Simulation summary

crystal; system; theory; remark; highest harmonic vibrational frequency of the defect atoms (host fixed) [cm⁻¹]; net Bader charge of that chlorine atom [e]
substitutional chlorine impurity (Cl_O) in amorphous InGaZnO₄; charge -1, as a chloride ion, with two electrons trapped near it, with Cl bonded to Zn at 2.49 Å, In at 2.76 Å, In at 2.99 Å; r2SCAN; "a learned potential made the glass; the ion has left its site, so it's more like an interstitial near a neutral vacancy; in a larger cell the conduction band may take its electrons"; 226; -0.72